Calculated properties

YNiHgSi₂ (yttrium nickel mercury silicide) (space group I-4m2) by optB86b-vdW -> electronic DOS in a window of about ±0.2 eV centered on the Fermi energy 0.249 states/eV per atom
ordered Sr₀.₈Ba₀.₂S (space group I4/mmm) by WC -> electron band mass 0.40 m0
Mg₂AgSb (magnesium silver antimonide) (space group Fm-3m) by DFT-r2SCAN -> minimum optical phonon frequency ω_min at the Γ point (imaginary modes negative) 65.47 cm^-1
intermetallic MgY₂Rh₂ (space group Immm), under 1.5 GPa by PBEsol+DMFT -> maximum dynamically screened moment of a d shell in the paramagnetic state 0.019 Bohr magnetons, largest instantaneous d-electron local moment 1.124 Bohr magnetons, quasiparticle mass renormalization 1.032
Y2RuNiZn (space group Imm2), +2% biaxial strain in the (001) plane by mBEEF -> calculated bandgap 0.00 eV
TiTaSb (titanium tantalum antimonide) (space group I4/mmm) by MS2 -> electronic DOS in a window of about ±0.2 eV centered on the Fermi energy 0.604 states/eV per atom
AlSe₂ (aluminum selenide) (space group P-1) by HSE06+D3(BJ) -> highest phonon frequency at q = 0 for the cell used in the calculation 474.6 cm^-1
CdB2GeO6 (space group R-3) by SevenNet-0 (machine-learned potential) -> arithmetic mean of the Voigt and Reuss shear moduli 60.60 GPa, Young's modulus E in the Hill approximation 158.1 GPa, single-crystal elastic constant C11 304.9 GPa, single-crystal elastic constant C12 113.9 GPa, single-crystal elastic constant C13 77.89 GPa, single-crystal elastic constant C33 151.4 GPa